Computed values

r²SCAN+rVV10 on rescaled PBEsol geometries predicts that cleavage fracture on a (0001) plane decorated with Fe_Co substitutional defects in Co (P6_3/mmc, #194) (4.78 Fe atoms/nm² (1 per 4 primitive surface cells), charge-neutral supercell, cleaved between atomic layers 1.98 Å apart) (remark: the same calculation in PBEsol missed its lab check) has an E_seg per Fe atom (bulk → relaxed cleavage surface, negative values weaken cohesion) of 0.06 eV and a relaxed (W_sep − W_sep,pure)/W_sep,pure of 0.9 %.